First-principles data

Q: What does BEEF-vdW give for Cu$_2$Pt$_3$ (P4/m)?
A: The electronic DOS in a window of about ±0.2 eV centered on the Fermi energy is 0.984 states/eV per atom.

Task: estimate the r²SCAN result for a neutral nickel-site vacancy (V$_\text{Ni}$) (site 4 of 4) in Ni$_4$Pt$_2$FeMn (Pmm2) (32-atom supercell, elemental reference states).
Answer: defect formation enthalpy ΔH$_f$ 1.95 eV

Q: What does PET-MAD-S 1.6 (machine-learned potential) give for Ga$_5$Al$_3$Ca$_2$ (C222)?
A: The formation energy from the elements is -0.41 eV atom⁻¹.

Q: What does r²SCAN give for PdPtHfSc (F$\bar{4}$3m)?
A: The cell parameter a is 6.599 Å.

Task: estimate the r²SCAN+rVV10 result for a chlorine dopant on an arsenic site (Cl$_\text{As}$) in SC16 GaAs (Pa$\bar{3}$) (substituted fraction x = 1/16) (remark: doubtful: it includes the strain energy of another functional's geometry).
Answer: ΔE$_{sub}$ 0.31 eV

Task: estimate the r²SCAN result for TiCrAgS$_4$ (P2/m).
Answer: highest spin moment of any atom 2.865 Bohr magnetons

Q: What does HSE06+D3 give for a sheet of TiSnSe4 (P2/c) (1 layer)?
A: The computed band gap E$_g$ is 1.02 eV.

Task: estimate the r²SCAN result for MnK$_2$I$_3$Cl$_3$ (Fmm2).
Answer: electronic DOS in a window of about ±0.4 eV centered on the Fermi energy 0.204 states/eV per atom, spin polarisation near the Fermi level 37.69 % and highest spin moment of any atom 3.358 Bohr magnetons

Q: What does r²SCAN+SOC give for a neutral molybdenum antisite on the hafnium site (Mo$_\text{Hf}$) (8-fold site) in Pd$_3$MoHf$_4$ (P4/mmm) (32-atom supercell)?
A: The electronic DOS in a window of about ±0.4 eV centered on the Fermi energy is 0.797 states/eV per atom.

Q: What does r²SCAN+D3(BJ) give for a cadmium dopant on an indium site (Cd$_\text{In}$) in InSc$_2$YN$_4$ (Cmmm) (substituted fraction x = 1/6)?
A: The total spin magnetic moment of the cell is 1 Bohr magnetons and the highest spin moment of any atom is 0.158 Bohr magnetons.

Q: What does r²SCAN give for a phosphorus dopant on a sulfur site (P$_\text{S}$) in AgYSSe (R$\bar{3}$m) (substituted fraction x = 1/8)?
A: The computed widest DOS gap near the Fermi level E$_F$ is 0.740 eV and the computed electronic gap between occupied and empty levels is 0.368 eV.

Task: estimate the GGA-PBEsol result for an aluminum dopant on a germanium site (Al$_\text{Ge}$) in PtSrBaGe (R3m) (substituted fraction x = 1/7).
Answer: electronic DOS in a window of about ±0.4 eV centered on the Fermi energy 0.782 states/eV per atom

Task: estimate the r²SCAN result for GaAl4N5 (I-4) (remark: doubtful).
Answer: electron effective mass m* 0.38 m₀

Q: What does GGA-PBEsol give for a silicon dopant on a carbon site (Si$_\text{C}$) (next to 6 Sc) in ScYCSe (P$\bar{3}$m1) (substituted fraction x = 1/8)?
A: The electronic DOS in a window of about ±0.4 eV centered on the Fermi energy is 0.179 states/eV per atom.

Q: What does PET-OMat-S (machine-learned potential) give for Fe$_2$Ti$_2$Zr$_2$As$_3$ (Amm2) (remark: doubtful: it relaxed to a cell whose proportions differ from the given one's by over 8%)?
A: The arithmetic mean of the Voigt and Reuss shear moduli is 73.87 GPa, the Young's modulus (Voigt–Reuss–Hill average) is 188.3 GPa, the highest Γ-point phonon frequency of the simulation cell is 314.8 cm-1, the mixing enthalpy with respect to Amm2 Ti$_4$Fe$_2$As$_3$ and Amm2 Zr$_4$Fe$_2$As$_3$ is -33.73 meV/atom, the ν$_{VRH}$ is 0.275 and the polycrystalline P-wave velocity is 5.775 km/s.

Task: estimate the r²SCAN result for InPdZrMg (F$\bar{4}$3m).
Answer: atomic volume 19.3 A^3/atom

Q: What does GGA-PBEsol give for a neutral iron-site vacancy (v$_\text{Fe}$) (4-fold site) in Fe$_3$V$_2$Ta (P4/mmm) (24-atom supercell) (remark: doubtful)?
A: The electronic DOS in a window of about ±0.4 eV centered on the Fermi energy is 1.012 states/eV per atom.

Q: What does HSE give for the (11$\bar{2}$0) Pb$_3$Mg$_2$S$_4$Se surface (R$\bar{3}$m) (6.0 Å slab)?
A: The electron affinity (EA) is 4.17 eV.

Task: estimate the r²SCAN result for the (100) surface of Ca2Pt2Sn (Immm) (8.9 Å film).
Answer: workfunction 3.71 eV

Q: What does MACE-MPA-0 (machine-learned potential) give for Nb$_2$TaKRb$_2$O$_9$ (P3m1)?
A: The atomic volume is 14.0 A^3/atom.

Q: What does GGA-PBEsol give for Sn substituting for Bi in a sheet of SiBiTe3 (25% Sn)?
A: The workfunction is 4.80 eV.

Task: estimate the r²SCAN+rVV10 result for a neutral titanium-site vacancy (V$_\text{Ti}$) in Al$_6$CuTi (Cmmm) (32-atom supercell).
Answer: electronic DOS in a window of about ±0.4 eV centered on the Fermi energy 0.375 states/eV per atom

Q: What does HSE give for a neutral yttrium-site vacancy (V$_\text{Y}$) in Rh$_3$IrY$_2$Ge$_4$ (P$\bar{4}$m2) (30-atom supercell)?
A: The electronic DOS in a window of about ±0.4 eV centered on the Fermi energy is 0.317 states/eV per atom.

Task: estimate the r²SCAN result for N substituting for C (site 4 of 4) in Ta2TiC3 (P-3m1) (1 in 24).
Answer: electronic DOS in a window of about ±0.4 eV centered on the Fermi energy 0.275 states/eV per atom